{"formula": "monoclinic ordered YScAl0.5In1.5N4", "sg": "P2", "xc": "GGA-PBE", "E_form [eV/atom]": -0.81}
{"formula": "CsKO", "sg": "F-43m", "case": "neutral K-on-Cs antisite, 48-atom cell, from the pure elements", "xc": "PET-OMat-S (machine-learned potential)", "defect formation energy [eV]": -0.29}
{"formula": "tetragonal CoNiSi4", "sg": "P4/mmm", "case": "neutral V_Ni, simulation box of 24 atoms", "xc": "DFT-LDA", "density of electronic states g(E) within roughly 0.4 eV on either side of the Fermi level [states/eV per atom]": 0.256}
{"formula": "monoclinic SnSi5Ge6", "sg": "Pm", "case": "neutral V_Si (site 5 of 5), simulation box of 24 atoms", "xc": "GGA-PBEsol", "calculated electronic gap between occupied and empty levels [eV]": 0.000}
{"formula": "rhombohedral LaOF", "case": "(11-20) surface plane, 6.0 Å thick", "xc": "WC", "E_vac − E_VBM [eV]": 4.36}
{"formula": "tetragonal ordered In0.6Ga0.4P", "sg": "I-4m2", "xc": "GGA-PBE", "remark": "doubtful", "mean electronic dielectric constant ε_∞": 11.79, "direction-averaged n(0)": 3.433}
{"formula": "hexagonal NbSeTe", "sg": "P63mc", "xc": "PBE+rVV10L", "density of electronic states g(E) within roughly 0.2 eV on either side of the Fermi level [states/eV per atom]": 1.001}
{"formula": "Au3Ag3In2", "sg": "P2", "xc": "r2SCAN+D3(BJ)", "density of electronic states g(E) within roughly 0.4 eV on either side of the Fermi level [states/eV per atom]": 0.278}
{"formula": "hexagonal LiCl", "sg": "P63mc", "case": "(11-20) surface plane, 13.7 Å thick", "xc": "HSE06@PBE", "E_vac − E_VBM [eV]": 8.60}
{"formula": "Pt", "case": "(111) surface plane, 4.6 Å thick", "xc": "PET-OMAD-S (machine-learned potential)", "surface energy [J/m2]": 1.68, "measured": "Pt (Fm-3m): mean surface energy 2.28 J/m² (polycrystal)"}
{"formula": "orthorhombic Cu2Al3", "sg": "Immm", "xc": "GGA-PBE", "density of electronic states g(E) within roughly 0.2 eV on either side of the Fermi level [states/eV per atom]": 0.352}
{"formula": "orthorhombic ordered In0.5Ga0.5P0.75As0.25", "sg": "Pmm2", "xc": "r²SCAN", "remark": "doubtful", "mean electronic dielectric constant ε_∞": 10.25, "direction-averaged n(0)": 3.202}
{"formula": "hexagonal TaTe2", "sg": "P63/mmc", "case": "nanosheet, 2 ML", "xc": "PBE+D3(BJ)", "energy of cleavage [J/m2]": 0.69}
{"formula": "orthorhombic ZrS2", "sg": "Pca21", "case": "(100) surface plane, 6.4 Å thick", "xc": "DFT-LDA", "calculated band gap E_g [eV]": 1.15, "measured": "bulk ZrS2 (P-3m1): band gap 1.82 eV"}
{"formula": "Ni", "sg": "Fm-3m", "case": "(110) surface, 7.3 Å film", "xc": "GGA-PBEsol", "surface energy [J/m2]": 2.70, "measured": "Ni (Fm-3m): mean surface energy 2.3 J/m²"}
{"formula": "rhombohedral ordered Cd0.5Zn0.5Se", "sg": "R3m", "case": "(11-20) surface plane, 8.3 Å thick", "xc": "WC", "electron affinity (EA) [eV]": 4.17}